[r2SCAN meta-GGA] tetragonal (P42/nmc) HfO2 with Ta on 12.5% of the cation sites and N on 6.25% of the anion sites, stress-free, one quasi-random Hf28Ta4O60N4 cell (remark: the same calculation in r2SCAN+rVV10 missed its lab check; the tetragonal cell is distorted, and is tetragonal only on average): mean static relative permittivity at constant strain = 37.3, lowest principal low-frequency permittivity at constant strain, electronic plus ionic = 18.9, intermediate principal value of the clamped static dielectric tensor = 32.9, largest principal static dielectric constant at fixed strain = 60.2
[r2SCAN meta-GGA] Ce-doped monoclinic Hf0.5Zr0.5O2 (P21/c) with 12.5% of cation sites substituted, polar-phase (001) in-plane lattice, ε∥ = -2%, this phase in its lowest-energy epitaxial orientation, single quasirandom Hf14Zr14Ce4O64 supercell (remark: not checked against measurements; the monoclinic phase is strongly distorted): mean static relative permittivity at constant strain = 21.3, ε⊥ at constant strain (long axis ∥ film normal, twofold axis in the film plane) = 18.9, mean electronic dielectric constant = 4.95, lowest principal low-frequency permittivity at constant strain, electronic plus ionic = 18.5, intermediate principal value of the clamped static dielectric tensor = 20.1, largest principal static dielectric constant at fixed strain = 25.4
[HSE06 hybrid DFT] charge-compensated Al/Ti co-doped polar orthorhombic HfO2 (Pca2_1) with Al on 6.25% and Ti on 3.12% of cation sites and vacancies on 1.56% of O sites, 0 GPa, Hf29Al2TiO63 quasirandom supercell, single configuration: mean static relative permittivity at constant strain = 24.3, low-frequency dielectric constant along [100], the long axis, at constant strain = 18.8, ε22^S (static) = 25.3, static relative permittivity εr along the polar c-axis at constant strain = 28.8
[DFT-LDA] rutile-structured TiO2 with 2 yttrium substituted for titanium and 1 missing oxygen atom per 8 formula units, lowest arrangement found, (110) film clamped to the lattice of SnO2, space group Imm2, the ideal rutile cell's axes a ≤ b, single domain at 0 K and fixed strain (remark: the same calculation in r2SCAN+rVV10 missed its lab check; for one orientation of the dopants; undoped rutile TiO2 comes out much too soft): average total (electronic + ionic) dielectric constant = 46.3, static εr perpendicular to the film surface = 14.4, a-axis static dielectric constant = 38.4, εb(0) = 38.4, static dielectric constant along c = 62.2
[DFT-LDA] monoclinic (P21/c) HfO2 with Ba on 3.12% of the cation sites and compensating vacancies on 1.56% of the O sites, clamped to the polar phase's (001) plane at 0% biaxial strain, in its own lowest orientation, one quasi-random Hf31BaO63 cell (remark: not checked against measurements): mean static relative permittivity at constant strain = 17.7, ε⊥ at constant strain (long axis ∥ film normal, twofold axis in the film plane) = 15.0, mean electronic dielectric constant = 5.00, lowest principal low-frequency permittivity at constant strain, electronic plus ionic = 14.6, intermediate principal value of the clamped static dielectric tensor = 19.1, largest principal static dielectric constant at fixed strain = 19.4
[DFT-LDA] perovskite superlattice with SrTiO3 and LaScO3 layered parallel to the (110) plane, 1 and 1 cation planes in turn, stress-free, space group P21, pseudocubic axes a ≤ b, single domain at 0 K and fixed strain (remark: the same calculation in r2SCAN+rVV10 missed its lab check; the cell is polar, so this may be a frozen ferroelectric's response; omits the quantum motion that keeps real SrTiO3 non-polar): average total (electronic + ionic) dielectric constant = 47.3, static εr normal to the layers = 52.2, a-axis static dielectric constant = 40.8, εb(0) = 43.1, static dielectric constant along c = 58.0
[r2SCAN+rVV10] Yb-doped monoclinic Hf0.5Zr0.5O2 (P21/c) with Yb on 6.25% of cation sites and charge-compensating vacancies on 1.56% of O sites, 0 GPa, Hf15Zr15Yb2O63 quasirandom supercell, single configuration: mean static relative permittivity at constant strain = 18.2, lowest principal low-frequency permittivity at constant strain, electronic plus ionic = 15.2, intermediate principal value of the clamped static dielectric tensor = 19.1, largest principal static dielectric constant at fixed strain = 20.3
[r2SCAN meta-GGA] Sm-doped monoclinic ZrO2 (P21/c) with Sm on 6.25% of cation sites and charge-compensating vacancies on 1.56% of O sites, 0 GPa, Zr30Sm2O63 quasirandom supercell, single configuration: mean static relative permittivity at constant strain = 20.0, lowest principal low-frequency permittivity at constant strain, electronic plus ionic = 17.0, intermediate principal value of the clamped static dielectric tensor = 20.6, largest principal static dielectric constant at fixed strain = 22.5